Simulation summary

PBEsol ΔSCF on r²SCAN+rVV10 geometries gives a surface Zr atom (bonded to 6 O, and to Cl of the adsorbate; 1.7 Å below the adsorbate-free surface's top heavy atom) beside reacted HCl (split into Cl (on Zr) and H (on O)) on hydroxylated monoclinic ZrO2(-111) surface (4.5 bridging OH/nm²) (surface concentration Γ = 0.75 nm⁻²) (remark: its lab check passed, but had no case like this; other products may be lower; less sure for a transition metal in a compound) a Zr 3d5/2 BE shift from the substrate signal of 0.12 eV.